Computed values

Q: What does DFT (LDA) give for TiW3C2Ge2 [P3m1] (with the lattice vectors of Nb3TiC2Ge2)?
A: The density of states within about 0.2 eV of the Fermi level is 0.406 states/eV per atom.

Q: What does DFT-r2SCAN give for Mg3Pd4Hg2 [P-3m1]?
A: The density of states within about 0.2 eV of the Fermi level is 0.336 states/eV per atom.

Q: What does DFT-r2SCAN give for PtCs4O4 [C2/m]?
A: The density of states within about 0.2 eV of the Fermi level is 1.217 states/eV per atom.

Task: estimate the DFT-PBEsol result for Ti3V2N4 [C2/m] (at 4 GPa).
Answer: density of states within about 0.2 eV of the Fermi level 0.301 states/eV per atom

Task: estimate the DFT (LDA) result for MoTa2Te6 [C2/m] (remark: doubtful).
Answer: density of states within about 0.2 eV of the Fermi level 0.353 states/eV per atom

Task: estimate the DFT-PBEsol result for Rh4MnZr5 [P4/mmm] (remark: doubtful).
Answer: density of states within about 0.2 eV of the Fermi level 0.765 states/eV per atom

Q: What does LDA+U give for VNbBr6 [Fm-3m]?
A: The density of states within about 0.2 eV of the Fermi level is 0.479 states/eV per atom, the spin polarisation near the Fermi level is -99.25 % and the largest spin moment on one atom is 2.531 μB.

Q: What does DFT (LDA) give for CrB [P63/mmc]?
A: The density of states within about 0.2 eV of the Fermi level is 0.669 states/eV per atom and the mean Fermi velocity is 2.858 10⁵ m/s.

Task: estimate the WC result for PbGaZn4Ag2Ba2 [C2] (-2.4% strain applied along the [010] axis).
Answer: density of states within about 0.2 eV of the Fermi level 0.446 states/eV per atom

Q: What does DFT-PBEsol give for AlCuAgMn [F-43m] (-2% equibiaxial strain in (001))?
A: The density of states within about 0.2 eV of the Fermi level is 0.341 states/eV per atom, the mean Fermi velocity is 7.611 10⁵ m/s, the spin polarisation near the Fermi level is -7.64 %, the largest spin moment on one atom is 3.523 μB, the magnetocrystalline anisotropy (positive for an easy axis) is -0.002 meV/atom and the magnetocrystalline anisotropy per volume (positive for an easy axis) is -0.025 MJ/m³.

Task: estimate the DFT-PBEsol result for Sn4Ni2Pt [R-3m].
Answer: density of states within about 0.2 eV of the Fermi level 0.344 states/eV per atom

Q: What does optB86b-vdW give for Ce2AsCl2I [P4mm] (ε = +3% along [001], all other strain components zero)?
A: The density of states within about 0.2 eV of the Fermi level is 2.428 states/eV per atom, the spin polarisation near the Fermi level is 96.43 % and the largest spin moment on one atom is 1.036 μB.

Task: estimate the DFT-HSE06 result for SnW3 [Pm-3n].
Answer: density of states within about 0.2 eV of the Fermi level 0.410 states/eV per atom

Q: What does r2SCAN+D3(BJ)-ATM give for ReHf2S3Se3 [Cm]?
A: The density of states within about 0.2 eV of the Fermi level is 0.169 states/eV per atom.

Task: estimate the AM05 result for WTi5C2 [Pm].
Answer: density of states within about 0.2 eV of the Fermi level 0.758 states/eV per atom

Q: What does rev-vdW-DF2 give for Re2SSe3 [P3m1] (remark: doubtful: it relaxed to a cell whose proportions differ from the given one's by over 8%)?
A: The density of states within about 0.2 eV of the Fermi level is 0.856 states/eV per atom, the shear modulus (Hill average) is 24.80 GPa, the Young's modulus (Hill average) is 62.70 GPa, the elastic constant C11 is 97.31 GPa, the elastic constant C12 is 3.07 GPa and the elastic constant C13 is 34.50 GPa.

Q: What does DFT-r2SCAN give for Ni5Ir [P-62m] (-0.75% equibiaxial strain in (0001))?
A: The density of states within about 0.2 eV of the Fermi level is 1.193 states/eV per atom, the spin polarisation near the Fermi level is -72.18 % and the largest spin moment on one atom is 0.848 μB.

Task: estimate the DFT-PBEsol result for Al3NiCo [Imm2] (+1% equibiaxial strain in (100)).
Answer: density of states within about 0.2 eV of the Fermi level 0.621 states/eV per atom, energy relative to the unstrained cell 2.061 meV/atom and mean in-plane stress, positive in tension 2.603 GPa

Q: What does DFT-r2SCAN give for Ni3MnTe2Se2 [Cmm2]?
A: The density of states within about 0.2 eV of the Fermi level is 0.538 states/eV per atom, the shear modulus (Hill average) is 25.44 GPa, the Young's modulus (Hill average) is 66.39 GPa, the Poisson's ratio (Hill average) is 0.304, the longitudinal speed of sound in a polycrystal is 3.739 km/s and the transverse speed of sound in a polycrystal is 1.982 km/s.

Task: estimate the rVV10+SOC result for Sn2Os2Pu [I4/mmm].
Answer: density of states within about 0.2 eV of the Fermi level 1.612 states/eV per atom, largest spin moment on one atom 4.862 μB and largest orbital moment on one atom, in size 2.274 μB

Task: estimate the DFT-r2SCAN result for YIrAl [P-62m].
Answer: density of states within about 0.2 eV of the Fermi level 0.662 states/eV per atom

Task: estimate the DFT-r2SCAN result for Pt3Zn2 [R-3m].
Answer: density of states within about 0.2 eV of the Fermi level 0.696 states/eV per atom

Q: What does DFT-HSE06 give for CoPdSi2 [P4mm]?
A: The density of states within about 0.2 eV of the Fermi level is 0.280 states/eV per atom and the mean Fermi velocity is 6.143 10⁵ m/s.

Task: estimate the DFT-r2SCAN result for Ag3Cu4 [I4/mmm].
Answer: density of states within about 0.2 eV of the Fermi level 0.291 states/eV per atom

Task: estimate the DFT-r2SCAN result for Al5RhNb [P4/mmm].
Answer: density of states within about 0.2 eV of the Fermi level 0.422 states/eV per atom, shear modulus (Hill average) 75.13 GPa, Young's modulus (Hill average) 190.6 GPa, elastic constant C11 235.1 GPa, elastic constant C12 75.00 GPa and elastic constant C13 89.56 GPa

Task: estimate the DFT-r2SCAN result for GaAlAu2Ba [Pmm2] (shear strain of +3.6% between the [010] and [001] directions).
Answer: density of states within about 0.2 eV of the Fermi level 0.551 states/eV per atom, energy relative to the unstrained cell 2.495 meV/atom and shear stress 0.967 GPa

Task: estimate the DFT-r2SCAN result for Au2BaSi [P6_3/mmc] (remark: doubtful: the average over energy may be far from the value at the Fermi level itself, and can even change the other way).
Answer: density of states within about 0.2 eV of the Fermi level 0.403 states/eV per atom

Task: estimate the BEEF-vdW result for IrSi (iridium monosilicide) [P2_1/c] ((001) biaxial strain, ε∥ = +2.4%, ε⊥ = 0).
Answer: density of states within about 0.2 eV of the Fermi level 0.112 states/eV per atom, energy relative to the unstrained cell 24.38 meV/atom and mean in-plane stress, positive in tension 10.91 GPa

Q: What does DFT-HSE06 give for Al3InSe2Te4 [Imm2]?
A: The density of states within about 0.2 eV of the Fermi level is 0.326 states/eV per atom.

Q: What does mBEEF give for 1T-moly disulfide (at 2 GPa)?
A: The density of states within about 0.2 eV of the Fermi level is 0.414 states/eV per atom and the mean Fermi velocity is 3.998 10⁵ m/s.

Q: What does r2SCAN+rVV10 give for AlNiBa2 [R3m]?
A: The density of states within about 0.2 eV of the Fermi level is 1.101 states/eV per atom and the mean Fermi velocity is 2.752 10⁵ m/s.

Q: What does OFR2 give for ZrTeS2 [Pm]?
A: The density of states within about 0.2 eV of the Fermi level is 0.056 states/eV per atom.